Computed values

Q: What does r2SCAN meta-GGA give for Se substituting for Si at the Al(001)/Si(001) interface (0.42·10¹⁴ at./cm²) (remark: the contact is strongly strained; the reference site may not be converged; an idealized interface; this method failed its lab check)?
A: The segregation energy from bulk Si is -2.47 eV.

Task: estimate the r2SCAN meta-GGA result for PtAl2 on O-terminated diamond(111).
Answer: areal energy density of the interface -6.27 J m⁻²

Task: estimate the r2SCAN meta-GGA result for the CdS(0001̄)/Ti interface.
Answer: areal energy density of the interface -2.77 J m⁻²

Task: estimate the r²SCAN with hybrid band edges result for amorphous B0.6Dy0.4O0.91N0.39 on 4H-SiC (remark: a learned potential made the glass; 4f levels left out).
Answer: ΔEv (barrier for holes) 1.685 eV

Q: What does dielectric-dependent PBE0 give for amorphous LaPO4 on Ge (remark: a learned potential made the glass; this method failed its lab check)?
A: The calculated electronic band gap of the insulating layer is 7.496 eV.

Q: What does r2SCAN meta-GGA give for the 4H-SiC(0001)/W₂B interface?
A: The areal energy density of the interface is 2.83 J m⁻².

Task: estimate the r²SCAN+rVV10 result for F-43m ZnS(110) on Fm-3m BaS(100).
Answer: work of separation (WoS) 0.40 J m⁻², shortest distance across the interface 2.36 angstrom and interface dipole 1.59 eV

Q: What does r²SCAN+rVV10 with HSE06 band edges give for a β-Ta₂N(101̄0) contact to orthorhombic SrCaSi(001) (remark: this method failed a lab check: a barrier's change between two metals on one substrate)?
A: The n-type barrier height is 0.58 eV and the p-type barrier height is 0.26 eV.